{"compound": "Sn₂CuHf₆", "space_group": "P6̄2m, No. 189", "method": "r2SCAN+rVV10", "calculated density [g cm⁻³]": 12.24, "decomposition energy ΔEd (compound minus competing phases) [meV per atom]": -9, "cohesive energy per atom [eV atom⁻¹]": 6.03, "DOS(EF) [per eV per atom]": 0.69}
{"compound": "alpha-Al₃Dy", "method": "r²SCAN", "calculated density [g cm⁻³]": 5.30, "decomposition energy ΔEd (compound minus competing phases) [meV per atom]": 6, "DOS(EF) [per eV per atom]": 0.23, "lab value": "Al3Dy (phase not stated): density 5.267 g/cm³ (X-ray density)"}
{"compound": "W₃TaB₂", "space_group": "Fmm2, No. 42", "method": "r²SCAN", "calculated density [g cm⁻³]": 16.61, "decomposition energy ΔEd (compound minus competing phases) [meV per atom]": 70, "cohesive energy per atom [eV atom⁻¹]": 7.74, "DOS(EF) [per eV per atom]": 0.44}
{"compound": "GaCdPr", "space_group": "P6̄2m, No. 189", "method": "r²SCAN", "calculated density [g cm⁻³]": 7.42, "decomposition energy ΔEd (compound minus competing phases) [meV per atom]": 9, "DOS(EF) [per eV per atom]": 0.13}
{"compound": "V4CN", "space_group": "P-3m1", "method": "r2SCAN+rVV10", "calculated density [g cm⁻³]": 6.05, "cohesive energy per atom [eV atom⁻¹]": 6.21, "DOS(EF) [per eV per atom]": 0.574}
{"compound": "rock-salt HgO", "space_group": "Fm-3m", "method": "r2SCAN+rVV10", "calculated density [g cm⁻³]": 12.74, "decomposition energy ΔEd (compound minus competing phases) [meV per atom]": 134, "cohesive energy per atom [eV atom⁻¹]": 2.11, "DOS(EF) [per eV per atom]": 0.30, "lab value": "HgO (Pnma): density 11.14 g/cm³ (293 K, red form), cohesive energy 401.32 kJ/mol, or 2.0797 eV per atom (enthalpy of atomisation at 298.15 K)"}
{"compound": "ordered Ge₀.₂₅Si₀.₇₅O₂", "space_group": "C2, No. 5", "method": "r²SCAN", "calculated density [g cm⁻³]": 2.75, "decomposition energy ΔEd (compound minus competing phases) [meV per atom]": 29, "cohesive energy per atom [eV atom⁻¹]": 6.08}
{"compound": "Hf₂CdCaO₆", "space_group": "R3̄, No. 148", "method": "r²SCAN", "calculated density [g cm⁻³]": 7.56, "decomposition energy ΔEd (compound minus competing phases) [meV per atom]": 27, "cohesive energy per atom [eV atom⁻¹]": 6.48}
{"compound": "Zn2MnO3", "space_group": "Cmc21", "method": "r²SCAN", "calculated density [g cm⁻³]": 5.28, "decomposition energy ΔEd (compound minus competing phases) [meV per atom]": 19, "cohesive energy per atom [eV atom⁻¹]": 4.16}
{"compound": "LiC₉", "space_group": "P6/mmm, No. 191", "method": "r²SCAN", "calculated density [g cm⁻³]": 2.19, "decomposition energy ΔEd (compound minus competing phases) [meV per atom]": 2, "cohesive energy per atom [eV atom⁻¹]": 7.03, "DOS(EF) [per eV per atom]": 0.15}
{"compound": "SnInPt₄", "space_group": "Cm, No. 8", "method": "r²SCAN", "calculated density [g cm⁻³]": 16.39, "cohesive energy per atom [eV atom⁻¹]": 5.16, "DOS(EF) [per eV per atom]": 0.207}
{"compound": "NiTa2N3", "space_group": "P63/mcm", "method": "r²SCAN", "calculated density [g cm⁻³]": 12.67, "decomposition energy ΔEd (compound minus competing phases) [meV per atom]": 206, "cohesive energy per atom [eV atom⁻¹]": 6.69, "DOS(EF) [per eV per atom]": 0.10}
{"compound": "GaZn₂Tb₃", "space_group": "P3̄m1, No. 164", "method": "r²SCAN", "calculated density [g cm⁻³]": 8.25, "decomposition energy ΔEd (compound minus competing phases) [meV per atom]": 15, "DOS(EF) [per eV per atom]": 0.88}
{"compound": "Nb₃Y₂Si₄", "space_group": "Pnma, No. 62", "method": "r²SCAN", "calculated density [g cm⁻³]": 5.80, "decomposition energy ΔEd (compound minus competing phases) [meV per atom]": -68, "cohesive energy per atom [eV atom⁻¹]": 6.00, "DOS(EF) [per eV per atom]": 0.33}
{"compound": "Hg4Al6Te13", "space_group": "I-43m", "method": "r2SCAN+rVV10", "calculated density [g cm⁻³]": 5.07, "decomposition energy ΔEd (compound minus competing phases) [meV per atom]": 194, "cohesive energy per atom [eV atom⁻¹]": 2.76}
{"compound": "BeGeN₂", "space_group": "Pna2₁, No. 33", "method": "r2SCAN+rVV10", "calculated density [g cm⁻³]": 4.95, "decomposition energy ΔEd (compound minus competing phases) [meV per atom]": -177, "cohesive energy per atom [eV atom⁻¹]": 5.19}
{"compound": "Cd₂Bi₂O₇", "space_group": "Fd3̄m, No. 227", "method": "r²SCAN", "calculated density [g cm⁻³]": 8.22, "decomposition energy ΔEd (compound minus competing phases) [meV per atom]": 44, "cohesive energy per atom [eV atom⁻¹]": 3.45, "DOS(EF) [per eV per atom]": 0.08}
{"compound": "NbN", "space_group": "P6̄m2, No. 187", "method": "r²SCAN", "calculated density [g cm⁻³]": 8.25, "decomposition energy ΔEd (compound minus competing phases) [meV per atom]": 11, "cohesive energy per atom [eV atom⁻¹]": 6.94, "DOS(EF) [per eV per atom]": 0.15, "lab value": "NbN (NaCl type, Fm-3m): cohesive energy 7.49 eV per atom; NbN (hexagonal): density 8.4 g/cm³"}
{"compound": "HfCa₂GeO₆", "space_group": "Cmc2₁, No. 36", "method": "r²SCAN", "calculated density [g cm⁻³]": 5.56, "decomposition energy ΔEd (compound minus competing phases) [meV per atom]": 33, "cohesive energy per atom [eV atom⁻¹]": 6.21}
{"compound": "MgAl2Te4", "space_group": "Fd-3m", "method": "r2SCAN+rVV10", "calculated density [g cm⁻³]": 4.87, "decomposition energy ΔEd (compound minus competing phases) [meV per atom]": 78, "cohesive energy per atom [eV atom⁻¹]": 3.37}
{"compound": "SrCuAlSi2S7", "space_group": "P31", "method": "r²SCAN", "calculated density [g cm⁻³]": 2.90, "decomposition energy ΔEd (compound minus competing phases) [meV per atom]": 67, "cohesive energy per atom [eV atom⁻¹]": 4.35}
{"compound": "Pa₃Y₂C₇", "space_group": "I4/mmm, No. 139", "method": "r²SCAN", "calculated density [g cm⁻³]": 8.66, "decomposition energy ΔEd (compound minus competing phases) [meV per atom]": 57, "cohesive energy per atom [eV atom⁻¹]": 7.16, "DOS(EF) [per eV per atom]": 0.52}
{"compound": "BeB₁₂N₂", "space_group": "C2/c, No. 15", "method": "r2SCAN+rVV10", "calculated density [g cm⁻³]": 2.61, "cohesive energy per atom [eV atom⁻¹]": 6.43}
{"compound": "YIr2Si2", "space_group": "P4/nmm", "method": "r²SCAN", "calculated density [g cm⁻³]": 10.61, "decomposition energy ΔEd (compound minus competing phases) [meV per atom]": 28, "cohesive energy per atom [eV atom⁻¹]": 6.69, "DOS(EF) [per eV per atom]": 0.44}